Simulation summary

[DFT-LDA] polar o-HfO2 with 3.12% of the cations replaced by Mg and 1.56% of the O sites left vacant as compensation, ε_xx = ε_yy = -2% referred to the polar phase's (001) plane, this phase's own lowest-energy orientation, one SQS realization, Hf31MgO63 (remark: not checked against measurements): energy referenced to the polar Pca21 film = -25.7 meV per formula unit
[r²SCAN] polar o-Hf0.5Zr0.5O2 with 3.12% of the cations replaced by Mg and 1.56% of the O sites left vacant as compensation, ε_xx = ε_yy = -2% referred to the polar phase's (001) plane, this phase's own lowest-energy orientation, one SQS realization, Zr16Hf15MgO63 (remark: not checked against measurements): energy referenced to the polar Pca21 film = -23.7 meV per formula unit
[r²SCAN+rVV10] antipolar orthorhombic (Pbca) ZrO2 doped with 3.12 cat.% Mg, charge-compensated by oxygen vacancies on 1.56% of the O sites, ε_xx = ε_yy = +1% referred to the polar phase's (111) plane, this phase's own lowest-energy orientation, one SQS realization, Zr31MgO63 (remark: not checked against measurements): energy referenced to the polar Pca21 film = -3.8 meV per formula unit
[r²SCAN+rVV10] Ba-doped Pbcn HfO2 (3.12 cat.% Ba) with compensating O vacancies on 1.56% of O sites, ε_xx = ε_yy = +1% referred to the polar phase's (001) plane, this phase's own lowest-energy orientation, one SQS realization, Hf31BaO63 (remark: not checked against measurements): energy referenced to the polar Pca21 film = 103.7 meV per formula unit
[GGA-PBEsol] vacancy-compensated Y-doped ZrO2 (monoclinic, P21/c) with 6.25% Y on cation sites and 1.56% vacancies on O sites, ε_xx = ε_yy = 0% referred to the polar phase's (001) plane, this phase's own lowest-energy orientation, one SQS realization, Zr30Y2O63 (remark: not checked against measurements): energy referenced to the polar Pca21 film = -35.6 meV per formula unit
[GGA-PBEsol] HfO2 in the tetragonal P42/nmc phase with 6.25% titanium substitution on the cation sublattice, ε_xx = ε_yy = -2% referred to the polar phase's (001) plane, this phase's own lowest-energy orientation, one SQS realization, Hf30Ti2O64 (remark: the same calculation in r2SCAN+rVV10 missed its lab check; the tetragonal cell is distorted, and is tetragonal only on average): energy referenced to the polar Pca21 film = 38.9 meV per formula unit
[GGA-PBEsol] antipolar orthorhombic (Pbca) HfO2 doped with 3.12 cat.% Sr, charge-compensated by oxygen vacancies on 1.56% of the O sites, ε_xx = ε_yy = -1% referred to the polar phase's (111) plane, this phase's own lowest-energy orientation, one SQS realization, Hf31SrO63 (remark: not checked against measurements): energy referenced to the polar Pca21 film = -19.5 meV per formula unit
[HSE06 on r²SCAN+rVV10 geometries] polar o-ZrO2 with 3.12% of the cations replaced by Ba and 1.56% of the O sites left vacant as compensation, ε_xx = ε_yy = -2% referred to the polar phase's (001) plane, this phase's own lowest-energy orientation, one SQS realization, Zr31BaO63 (remark: not checked against measurements): energy referenced to the polar Pca21 film = -20.3 meV per formula unit
[r²SCAN] antipolar orthorhombic Pbca Hf0.5Zr0.5O2, ε_xx = ε_yy = +3% referred to the polar phase's (111) plane, this phase's own lowest-energy orientation, one SQS realization, Hf16Zr16O64 (remark: not checked against measurements): energy referenced to the polar Pca21 film = 8.8 meV per formula unit
[HSE06 on r²SCAN+rVV10 geometries] antipolar orthorhombic (Pbca) ZrO2 doped with 6.25 cat.% Gd, charge-compensated by oxygen vacancies on 1.56% of the O sites, ε_xx = ε_yy = +1% referred to the polar phase's (001) plane, this phase's own lowest-energy orientation, one SQS realization, Zr30Gd2O63 (remark: not checked against measurements): energy referenced to the polar Pca21 film = -3.3 meV per formula unit
[r²SCAN] m-HfO2 (P21/c), on a (011) polar-phase template at -2% epitaxial strain, each phase in its own minimum-energy orientation (remark: not checked against measurements): energy referenced to the polar Pca21 film = -58.7 meV per formula unit
[r²SCAN] vacancy-compensated Sc-doped Hf0.5Zr0.5O2 (monoclinic, P21/c) with 6.25% Sc on cation sites and 1.56% vacancies on O sites, ε_xx = ε_yy = -3% referred to the polar phase's (001) plane, this phase's own lowest-energy orientation, one SQS realization, Hf15Zr15Sc2O63 (remark: not checked against measurements): energy referenced to the polar Pca21 film = -44.2 meV per formula unit
[HSE06 on r²SCAN+rVV10 geometries] antipolar o-ZrO2 (Pbca) with Ti substituted at 6.25% of the cation sites, ε_xx = ε_yy = -3% referred to the polar phase's (111) plane, this phase's own lowest-energy orientation, one SQS realization, Zr30Ti2O64 (remark: not checked against measurements): energy referenced to the polar Pca21 film = -19.8 meV per formula unit
[DFT-LDA] HfO2 in the tetragonal P42/nmc phase with 6.25% cerium substitution on the cation sublattice, ε_xx = ε_yy = -3% referred to the polar phase's (001) plane, this phase's own lowest-energy orientation, one SQS realization, Hf30Ce2O64 (remark: the same calculation in r2SCAN+rVV10 missed its lab check): energy referenced to the polar Pca21 film = 15.3 meV per formula unit
[GGA-PBEsol] polar o-HfO2 with 3.12% of the cations replaced by Ca and 1.56% of the O sites left vacant as compensation, ε_xx = ε_yy = -1% referred to the polar phase's (001) plane, this phase's own lowest-energy orientation, one SQS realization, Hf31CaO63 (remark: not checked against measurements): energy referenced to the polar Pca21 film = 0.0 meV per formula unit
[HSE06 on r²SCAN+rVV10 geometries] antipolar o-ZrO2 (Pbca) with Ge substituted at 6.25% of the cation sites, ε_xx = ε_yy = -3% referred to the polar phase's (001) plane, this phase's own lowest-energy orientation, one SQS realization, Zr30Ge2O64 (remark: not checked against measurements): energy referenced to the polar Pca21 film = -30.4 meV per formula unit
[DFT-LDA] antipolar orthorhombic (Pbca) ZrO2 doped with 3.12 cat.% Sr, charge-compensated by oxygen vacancies on 1.56% of the O sites, ε_xx = ε_yy = -3% referred to the polar phase's (111) plane, this phase's own lowest-energy orientation, one SQS realization, Zr31SrO63 (remark: not checked against measurements): energy referenced to the polar Pca21 film = -25.0 meV per formula unit
[DFT-LDA] antipolar orthorhombic (Pbca) Hf0.5Zr0.5O2 with Si on 6.25% of the cation sites, clamped to the polar phase's (111) plane at 0% biaxial strain, in its own lowest orientation, one quasi-random Hf15Zr15Si2O64 cell (remark: not checked against measurements): energy referenced to the polar Pca21 film = 10.7 meV per formula unit
[DFT-LDA] antipolar orthorhombic Pbca ZrO2, on a (001) polar-phase template at +1% epitaxial strain, each phase in its own minimum-energy orientation (remark: not checked against measurements): energy referenced to the polar Pca21 film = -16.1 meV per formula unit
[GGA-PBEsol] vacancy-compensated La-doped Hf0.5Zr0.5O2 (monoclinic, P21/c) with 6.25% La on cation sites and 1.56% vacancies on O sites, ε_xx = ε_yy = -1% referred to the polar phase's (001) plane, this phase's own lowest-energy orientation, one SQS realization, Hf15Zr15La2O63 (remark: not checked against measurements): energy referenced to the polar Pca21 film = -19.6 meV per formula unit
[r²SCAN+rVV10] Pca2₁ ZrO2 with Y on 6.25% and Nb on 6.25% of the cation sites, ε_xx = ε_yy = -2% referred to the polar phase's (001) plane, this phase's own lowest-energy orientation, one SQS realization, Zr28Y2Nb2O64 (remark: not checked against measurements): energy referenced to the polar Pca21 film = -22.5 meV per formula unit
[DFT-LDA] antipolar orthorhombic (Pbca) ZrO2 doped with 6.25 cat.% Sc, charge-compensated by oxygen vacancies on 1.56% of the O sites, ε_xx = ε_yy = +2% referred to the polar phase's (001) plane, this phase's own lowest-energy orientation, one SQS realization, Zr30Sc2O63 (remark: not checked against measurements): energy referenced to the polar Pca21 film = -21.0 meV per formula unit
[DFT-LDA] polar o-Hf0.5Zr0.5O2 with 3.12% of the cations replaced by Ca and 1.56% of the O sites left vacant as compensation, ε_xx = ε_yy = -3% referred to the polar phase's (111) plane, this phase's own lowest-energy orientation, one SQS realization, Zr16Hf15CaO63 (remark: not checked against measurements): energy referenced to the polar Pca21 film = -0.4 meV per formula unit
[DFT-LDA] antipolar orthorhombic (Pbca) Hf0.5Zr0.5O2 with Al on 6.25% of the cation sites and compensating vacancies on 1.56% of the O sites, clamped to the polar phase's (001) plane at -2% biaxial strain, in its own lowest orientation, one quasi-random Hf15Zr15Al2O63 cell (remark: not checked against measurements): energy referenced to the polar Pca21 film = -29.6 meV per formula unit
[GGA-PBEsol] antipolar o-Hf0.5Zr0.5O2 (Pbca) with Ge substituted at 6.25% of the cation sites, ε_xx = ε_yy = +2% referred to the polar phase's (111) plane, this phase's own lowest-energy orientation, one SQS realization, Hf15Zr15Ge2O64 (remark: not checked against measurements): energy referenced to the polar Pca21 film = 34.0 meV per formula unit
[DFT-LDA] monoclinic (P21/c) HfO2 with uncompensated vacancies on 1.56% of the O sites, clamped to the polar phase's (001) plane at +2% biaxial strain, in its own lowest orientation, Hf32O63 cell (remark: not checked against measurements): energy referenced to the polar Pca21 film = -75.6 meV per formula unit
[GGA-PBEsol] vacancy-compensated Y-doped Hf0.5Zr0.5O2 (monoclinic, P21/c) with 6.25% Y on cation sites and 1.56% vacancies on O sites, ε_xx = ε_yy = 0% referred to the polar phase's (111) plane, this phase's own lowest-energy orientation, one SQS realization, Hf15Zr15Y2O63 (remark: not checked against measurements; the monoclinic phase is strongly distorted): energy referenced to the polar Pca21 film = 34.6 meV per formula unit
[r²SCAN+rVV10] antipolar orthorhombic (Pbca) Hf0.5Zr0.5O2 doped with 6.25 cat.% Ga, charge-compensated by oxygen vacancies on 1.56% of the O sites, ε_xx = ε_yy = +2% referred to the polar phase's (001) plane, this phase's own lowest-energy orientation, one SQS realization, Hf15Zr15Ga2O63 (remark: not checked against measurements): energy referenced to the polar Pca21 film = -6.6 meV per formula unit
[r²SCAN] t-ZrO2:Ca (P42/nmc) with 3.12% Ca on the cation sublattice and 1.56% charge-compensating V_O on the O sublattice, ε_xx = ε_yy = -1% referred to the polar phase's (001) plane, this phase's own lowest-energy orientation, one SQS realization, Zr31CaO63 (remark: the same calculation in r2SCAN+rVV10 missed its lab check): energy referenced to the polar Pca21 film = 18.9 meV per formula unit
[GGA-PBEsol] polar orthorhombic (Pca21) Hf0.5Zr0.5O2 with Ce on 6.25% of the cation sites, clamped to the polar phase's (111) plane at +2% biaxial strain, in its own lowest orientation, one quasi-random Hf15Zr15Ce2O64 cell (remark: not checked against measurements): energy referenced to the polar Pca21 film = 0.0 meV per formula unit
[r²SCAN+rVV10] Al-doped Pbcn HfO2 (6.25 cat.% Al) with compensating O vacancies on 1.56% of O sites, ε_xx = ε_yy = +2% referred to the polar phase's (111) plane, this phase's own lowest-energy orientation, one SQS realization, Hf30Al2O63 (remark: not checked against measurements): energy referenced to the polar Pca21 film = 37.8 meV per formula unit
[GGA-PBEsol] P21/c Hf0.5Zr0.5O2 with 6.25% of the cations replaced by Ti, ε_xx = ε_yy = 0% referred to the polar phase's (001) plane, this phase's own lowest-energy orientation, one SQS realization, Hf15Zr15Ti2O64 (remark: not checked against measurements): energy referenced to the polar Pca21 film = -53.6 meV per formula unit